Calculated properties

clean Cu(111), ordered monolayer of the thiol C6H6S (R-SH → RS* + ½ H2, R = phenyl), molecular coverage 3.64 nm⁻², 1 per periodic cell by rev-vdW-DF2 (remark: without the metal adatoms that real thiolates bind) -> average number of molecule–surface bonds 3 per molecule, average adsorbate–substrate bond length d(S–Cu) 2.43 Å
clean Mo(110), ordered monolayer of the thiol C6H6S (R-SH → RS* + ½ H2, R = phenyl), molecular coverage 4.09 nm⁻², 2 per periodic cell by rev-vdW-DF2 -> average number of molecule–surface bonds 3 per molecule, average adsorbate–substrate bond length d(S–Mo) 2.44 Å